amorphous SiO2 with 4.1 OH per nm², reaction O-H* + Ru(tmm)(CO)3 → O-Ru(CO)3(tmm·H)* (Ru(tmm)(CO)3 = tricarbonyl(trimethylenemethane)ruthenium), 1.45 nm² cell, gas at 10 Pa by transition-state theory on optB88-vdW//r2SCAN+rVV10 (remark: r2SCAN+rVV10 missed its lab check on sticking probabilities; one patch of a glass that a learned potential made; the reference surface relaxed to a lower form; the slab has a lower form) -> Arrhenius activation energy of the reaction from the adsorbed state (250 °C) 0.85 eV, log10 of the rate constant of the reaction from the adsorbed state in s⁻¹ (250 °C) 3.8, log10 of the reverse rate constant in s⁻¹ (250 °C) 2.2, log10 of the forward rate per site in s⁻¹, ignoring the reverse reaction (250 °C) -0.5
amorphous Si3N4 with 4.3 NH2 and 4.3 NH per nm², carrying the product of Mo(C6H6)2 → Mo(C6H6)* + C6H6, reaction Mo(C6H6)* + H2 → MoH(C6H6)* + H* (with that H on an atom that held the fragment, with further changes of bonds), 1.16 nm² periodic slab, gas held at 10 Pa by transition-state theory on optB88-vdW//r2SCAN+rVV10 (remark: not checked against measurements; a lower path may exist; includes a rearrangement of the surface; its edge-sharing tetrahedra may be unusually reactive; one patch of a glass that a learned potential made; the adsorbed molecule has a nearly broken bond; the precursor's own reaction is doubtful; the slab has a lower form) -> Arrhenius activation energy of the reaction from the adsorbed state (250 °C) 1.30 eV, log10 of the rate constant of the reaction from the adsorbed state in s⁻¹ (250 °C) 0.5, log10 of the forward rate per site in s⁻¹, ignoring the reverse reaction (250 °C) -9.5